Calculated properties

A free-standing 2D crystal of tetragonal niobium selenide Nb5Se2 in I4/mmm, no. 139 (1-layer slab) was studied in r²SCAN, where its work function φ equals 4.09 eV.

tetragonal yttrium bismuth selenide Y5Bi4Se(110) in I4/m, no. 87 (slab thickness = 20.6 Å) was studied in r2SCAN+SOC, where its work function φ equals 3.64 eV.

monoclinic intermetallic Ba2Pt2In(010) in C2/c, no. 15 (slab thickness = 9.3 Å) was studied in r2SCAN+SOC, where its work function φ equals 2.64 eV.

A (110) surface slab of intermetallic MoRu2Al (thickness of about 8 Å, with substitution of the outermost Ru by Co) was studied in r²SCAN (remark: doubtful), where its work function φ equals 4.66 eV.

monoclinic intermetallic Sr3Au2Ga4(110) in C2/m, no. 12 (slab thickness = 8.3 Å) was studied in GGA-PBEsol, where its work function φ equals 3.16 eV.

Within HISS, cubic intermetallic TiRhCoZn(110) in F-43m, no. 216 (slab thickness = 10.4 Å) is found to have a work function φ of 4.30 eV.

orthorhombic Ge2Si2C(100) in Imm2, no. 44 (slab thickness = 7.1 Å) was studied in r²SCAN (remark: doubtful: the cells may differ in a second way, such as a distortion that only some of them made, so their differences needn't come from the stated change), where its work function φ equals 4.46 eV.

hexagonal strontium ruthenium germanide SrRuGe3(11-20) in P6_3/mmc, no. 194 (slab thickness = 9.2 Å) was studied in r²SCAN, where its work function φ equals 4.08 eV.

Within DFT-LDA, a (100) surface slab of intermetallic PdCu3 (thickness of about 7 Å, with substitution of the outermost Cu by Li) is found to have a work function φ of 3.72 eV.

Within r2SCAN+rVV10, rhombohedral intermetallic CoPt2Ni4(11-20) in R3m, no. 160 (slab thickness = 5.2 Å) is found to have a work function φ of 4.72 eV.

Within r²SCAN, tetragonal intermetallic Cr4Ru(100) in I4/m, no. 87 (slab thickness = 12.8 Å) is found to have a work function φ of 4.28 eV.

Within r²SCAN, tetragonal zirconium telluride Zr5Te4(101) in I4/m, no. 87 (slab thickness = 7.2 Å) is found to have a work function φ of 3.65 eV.

tetragonal intermetallic Zn2InAl2(100) in I4/mmm, no. 139 (slab thickness = 9.9 Å) was studied in r²SCAN, where its work function φ equals 4.49 eV.

Within rev-vdW-DF2, hexagonal iridium zinc germanide IrZn2Ge(0001) in P6_3/mmc, no. 194 (slab thickness = 8.2 Å) is found to have a work function φ of 4.14 eV.

Within MS0, tetragonal intermetallic Pt2CuIn(100) in I4/mmm, no. 139 (slab thickness = 8.1 Å) is found to have a work function φ of 4.79 eV.

orthorhombic intermetallic Ca2MgNi2(100) in Immm, no. 71 (slab thickness = 10.3 Å) was studied in OFR2, where its work function φ equals 3.04 eV.

Within GGA-PBEsol, cubic intermetallic Li2MgIn(110) in Fm-3m, no. 225 (slab thickness = 11.7 Å) is found to have a work function φ of 3.79 eV.

The (100) surface of BaAu in Pnma (4.1 Å film) was studied in optB88-vdW, where its work function φ equals 2.23 eV.

Within rev-vdW-DF2, the (001) surface of HfAuIn in Cmcm (8.4 Å film) is found to have a work function φ of 4.13 eV.

Within optPBE-vdW, tetragonal intermetallic Ni4Zn(101) in I4/m, no. 87 (slab thickness = 8.9 Å) is found to have a work function φ of 4.67 eV.

Within DFT-LDA, a (001) surface slab of intermetallic Au4Ag3In2 (film thickness ~8 Å, plane indexed on the ordered lattice, Sn replacing the outermost Ag atoms) is found to have a work function φ of 4.76 eV.

Within r²SCAN, tetragonal intermetallic Ti4CoPd(110) in P4/mmm, no. 123 (slab thickness = 8.5 Å) is found to have a work function φ of 3.95 eV.

monoclinic francium vanadium telluride FrVTe2(100) in C2/c, no. 15 (slab thickness = 11.3 Å) was studied in HSE, where its work function φ equals 4.36 eV.

tetragonal intermetallic VWSn(101) in I4/mmm, no. 139 (slab thickness = 9.4 Å) was studied in AM05, where its work function φ equals 3.44 eV.